First-principles data

Crystal, System, Theory, Remark, Thermochemical threshold E_th(0 K) [eV]
gas-phase dissociative electron attachment e⁻ + Ru(tBu-dad) → Ru⁻ + tBu-dad, "tBu-dad: 1,4-di-tert-butyl-1,4-diazabutadiene", B2GP-PLYP-D3(BJ)//ωB97X-D3(BJ), not checked against measurements; a ground state's spin is unsure; an atom's spin-orbit lowering may be too small, 1.65
gas-phase ion-pair formation e⁻ + HfI(NMe2)2 → HfI(NMe2)⁺ + NMe2⁻ + e⁻, -, ωB97M-V//ωB97X-D3(BJ), not checked against measurements, 10.00